Within r2SCAN+rVV10, vacancy-compensated Cr-doped ZrO2 in the antipolar Pbca structure, 12.5% Cr on cation sites, 3.12% V_O on O sites (zero external stress, random alloy modelled by one Zr28Cr4O62 SQS) is found to have a mean Bader charge of Cr of 1.87 e, a mean Bader charge of Zr of 2.68 e and a mean Bader charge of O of -1.33 e.

HfO2 (polar orthorhombic Pca2₁) doped with Al on 6.25% of the cation sublattice and charge-balanced by vacancies on 1.56% of O sites ((001) film, -3% biaxial strain, Hf30Al2O63 SQS cell, homogeneous polarization switching with polar and spacer layers interchanged) was studied in HSE06 on r2SCAN+rVV10 geometries, where its computed band gap (at the transition state) equals 5.51 eV.